First-principles data

1. fluorinated monoclinic HfO2(001), with 7.6 bridging F per nm², F atom (bonded to Mo, and to Hf of the surface; one of 3 alike) of intact adsorbed MoF6, coverage 0.95 per nm²: HSE06 ΔSCF on r²SCAN+rVV10 geometries (remark: not checked against measurements; one of several forms of this termination; the surface is metastable, as it has a lower form; partly dissociated, with a bond stretched by over 18%; at best metastable, as a reacted form is lower) core-level F 1s binding-energy shift (relative to F bonded to Mo in gaseous MoF6) -2.09 eV
2. amorphous In-Zn oxide (In:Zn = 1:1), O atom (bonded to 4 In at 2.03 to 2.32 Å), defect-free, quenched sample 6: HSE06 on r²SCAN geometries (remark: such values missed their lab check; a learned potential made the glass) quadrupole coupling C_Q of ¹⁷O -4.74 MHz